Computed values

gas-phase oxidative addition Pt(CH3)2(cod) + CH4 → PtH(CH3)3(cod), cod: 1,5-cyclooctadiene by PBE0-D3(BJ)//ωB97X-D3(BJ) (remark: the same calculation in ωB97M-V missed its lab check on activation energies) → enthalpy of the singlet transition state relative to the separated reactants at 298 K 199.8 kJ/mol
the gas-phase reaction Hf(CH3O)3Cp + cyclo[OSiH2OSiH2OSiH2] → Hf(OSiH2OSiH2OSiH2OCH3)(CH3O)2Cp, second reactant: a molecular model of a siloxane ring of three Si; surface modeled: silica by PBE0-D3(BJ)//ωB97X-D3(BJ) (remark: not checked against measurements; the new group bends back onto the metal, which a surface may not allow; a species has a lower, rearranged form; the bond is only partly broken in the product) → enthalpy of reaction at 298 K -52.2 kJ/mol
beta-Si3N4, Sn_Si center, most stable configuration of each charge state by DD-r²SCAN (remark: not checked against measurements) → P_min (q = 0), lowest principal value of the elastic dipole tensor P_ij (P > 0 for expansion) 16.7 eV, intermediate eigenvalue of the elastic dipole tensor in charge state 0 (positive for lattice expansion) 19.9 eV, P_1 in the 0 charge state (elastic dipole principal values ordered P_1 ≥ P_2 ≥ P_3, positive for dilatation of the crystal) 20.8 eV
α-quartz SiO2 in P3_221, (C_O–Ga_Si) defect complex, charge -1, spin 1, about C1 symmetry, nucleus: O with 1 Si at 1.57 Å and 1 Ga at 1.82 Å, 2.97 Å from the atom with the most spin by DD-PBE0 on HSE06 geometries → ¹⁷O hyperfine coupling (A_xx + A_yy + A_zz)/3 -10.9 MHz, anisotropic ¹⁷O hyperfine coupling constant b (A∥ = a + 2b) -1.45 MHz, C_Q(¹⁷O) -4.39 MHz, spin density integrated over the atom's Voronoi cell 0.021 electrons
Ge-H bond cleavage in GeH(SiH3)2-H (a cluster model of SiGe) by F⁻ in aqueous solution, adduct-free direct pathway, 1 M etchant, 3 added explicit waters by DLPNO-CCSD(T)/CBS//B3LYP-D4 plus ωB97M-V/SMD solvation (remark: this method missed its lab check; the change with temperature is unreliable; ωB97M-V's barriers for Ge and SiGe are far above those from measured etch rates) → log10(k_Eyring/s⁻¹) per bond at 80 °C with 1 mol/L etchant -18.3
amorphous InGaZnO4 quenched at 270 K/ps, O atom (bonded to 2 In and 2 Zn at 1.98 to 2.26 Å), quenched structure 2, no defects by r2SCAN (remark: such values missed their lab check; a learned potential made the glass) → ¹⁷O C_Q 3.44 MHz, electric-field-gradient (EFG) asymmetry η 0.66
ZrSi in Cmcm, off-center substitutional O at the Si site by r2SCAN (remark: not checked against measurements) → relative formation energy of O (most stable site = 0) under extreme Zr-rich conditions, at which a native defect forms at no energy cost 0.00 eV, relative formation energy of O (most stable site = 0) under extreme Si-rich conditions, at which a native defect forms at no energy cost 1.73 eV, formation energy relative to the most stable O site, at the midpoint of the chemical potential range 0.00 eV
Se adsorbed on free-standing single-layer 2H-MoSe2 by rev-vdW-DF2 (remark: not checked against measurements) → binding energy of the free neutral atom to the sheet (positive if bound) 1.51 eV